Simulation summary

BiPSe2I2 in Pm / N12 / mean electron mass 0.24 m_e
MgCd2Zn3O6 in P3m1 / PBEsol / energy of formation -1.48 eV/atom
Y2RuTe in R-3m / HSE06 / density of states within about 0.2 eV of the Fermi level 0.322 states/eV per atom
LaInAlSn in Pmmm / r²SCAN / density 6.469 g/cm³ / mean distance to the nearest neighbour 3.284 Å / lattice constant a 4.603 Å / lattice constant b 4.686 Å / lattice constant c 4.753 Å / mean distance from the Al site to its 12 nearest neighbours 3.310 Å
GaNH2 in P3m1 / HSE06+D3(BJ) / calculated smallest direct gap 4.930 eV
La2PtS in R-3m / AM05 / density of states within about 0.2 eV of the Fermi level 0.716 states/eV per atom / mean Fermi velocity 2.577 10⁵ m/s
beta1-Cu3Al in Fm-3m / HSE06 / density of states within about 0.2 eV of the Fermi level 0.211 states/eV per atom / mean Fermi velocity 14.95 10⁵ m/s
ScSeCl in Pmmn / HSE06+D3 / calculated smallest direct gap 2.443 eV
CsSbS2 in R-3m / TASK / hole mass (harmonic mean over directions) 0.906 m_e
cinnabar-type HgO, ε_biax = +4.5% in the (11-20) plane, all other strains zero / HSE06+D3(BJ) / calculated smallest direct gap 3.091 eV / energy relative to the unstrained cell 14.37 meV/atom / mean in-plane stress, positive in tension 2.752 GPa
BeSe in P-3m1 / rev-vdW-DF2 / calculated band gap 2.89 eV; vs expt.: BeSe (F-43m): band gap = 4.0 eV
ordered In0.5Al0.5N in P3m1, under uniaxial strain of +1.5% in the [0001] direction, other dimensions fixed / LAK / hole mass (harmonic mean over directions) 0.524 m_e / energy relative to the unstrained cell 2.945 meV/atom / uniaxial stress, positive in tension 5.206 GPa
Ca3VO4 in P2/c / PBEsol / energy of formation -2.67 eV/atom
ZnCd2Al3Bi3Te3 in Cm / TASK / hole mass (harmonic mean over directions) 0.146 m_e
TiSSe in P-3m1 / RPA@r2SCAN / energy of formation -1.35 eV/atom
ScAuO2 in P6_3/mmc, ε_biax = -0.5% in the (0001) plane / PBEsol / mean electron mass 0.61 m_e
AlB2-type CrB2, applied [1-100]–[11-20] shear of +1.5% / HSE06 / net moment 0.78 μB/atom
Hf3Ga5 in Pmmm / PET-MAD-S 1.6 (machine-learned potential) / volume 17.5 Å³/atom
Cs2AlF5 in P4/mmm / HSE06 / lattice constant a 6.642 Å / lattice constant c 3.860 Å / density 3.781 g/cm³ / mean distance to the nearest neighbour 2.132 Å
AlB3P4 in Cm / GFN1-xTB (tight binding) / volume 14.3 Å³/atom
GaBAs2 in P3m1, ε_biax = +1.2% in the (0001) plane / r²SCAN / lowest optical phonon at the zone centre (negative if imaginary) 83.81 cm⁻¹ / mean lattice thermal conductivity at 300 K 40.66 W/(m K) / lattice thermal conductivity across the c axis at 300 K 43.34 W/(m K) / lattice thermal conductivity along the c axis at 300 K 35.32 W/(m K) / mean lattice thermal conductivity at 300 K with a single isotope of each element 41.94 W/(m K)
ordered W0.4Mo0.6N in P-6m2 / HSE12s / density of states within about 0.2 eV of the Fermi level 0.465 states/eV per atom
NaMg2AlS4 in I-42m / AM05 (remark: doubtful: it includes the strain energy of another functional's geometry) / energy of formation -1.22 eV/atom
Pd2InCu3 in P4/mmm, on the lattice of Pd2AgCu3 / r²SCAN / density of states within about 0.2 eV of the Fermi level 0.308 states/eV per atom / Drude plasma energy (mean over directions) 6.577 eV / Drude plasma energy (in the basal plane) 6.473 eV / Drude plasma energy (along c) 6.781 eV / resistivity times mean free path, ρλ (mean over directions) 9.984 10⁻¹⁶ Ω m² / resistivity times mean free path, ρλ (in the basal plane) 9.929 10⁻¹⁶ Ω m²
Ta2CoRu5 in I4/mmm / HSE06 / bulk modulus 306 GPa
Cu3Co in R-3m / PET-OMat-S (machine-learned potential) / energy of formation 0.16 eV/atom
MgY2SnN4 in I-42m / PET-OMat-S (machine-learned potential) / shear modulus (Hill average) 37.34 GPa / Young's modulus (Hill average) 100.1 GPa / elastic constant C11 142.4 GPa / elastic constant C12 86.08 GPa / elastic constant C13 89.73 GPa / elastic constant C33 124.0 GPa
CdCN2 in R-3m, under uniaxial strain of +0.75% in the [1-100] direction / LDA / calculated band gap 2.15 eV
BeCdSe2 in Cm, ε_biax = -1.5% in the (010) plane / PBEsol (remark: without LO-TO splitting) / top optical phonon 519 cm-1
NaAgCaSnS4 in I-4 / MACE-MPA-0 (machine-learned potential) / volume 27.9 Å³/atom
Si2Te3 in P-31m / r2SCAN+rVV10 / density of states within about 0.4 eV of the Fermi level 0.292 states/eV per atom / highest zone-centre vibration of the computed cell 491.8 cm⁻¹
Zr6Al3CN2 in C2/m / HSE06 / bulk modulus 143 GPa